1. amorphous-phase InGaZnO₄, Zn atom (bonded to 5 O; 3.81 Å from the defect) at interstitial H (charge +1; as a hydroxyl; nearest metals Zn at 2.3 Å, Zn at 2.5 Å, In at 2.5 Å, In at 2.6 Å and In at 2.8 Å): HSE06 on r2SCAN geometries (remark: such values missed their lab check; a learned potential made the glass) ⁶⁷Zn quadrupole coupling constant (C_Q) -23.2 MHz
2. amorphous In-Ga-Zn oxide (In:Ga:Zn = 2:1:2), Zn atom (bonded to 3 O and 1 H; to 4 O without the defect; 1.72 Å from the defect) at an O vacancy holding one H (charge +1; as H on metal; the missing O was bonded to 2 In and 2 Zn; nearest metals Zn at 1.8 Å, Zn at 1.9 Å, In at 2.2 Å, In at 2.6 Å and Ga at 3.4 Å): r2SCAN meta-GGA (remark: such values missed their lab check; a learned potential made the glass) ⁶⁷Zn quadrupole coupling constant (C_Q) -21.8 MHz, quadrupole asymmetry parameter η 0.77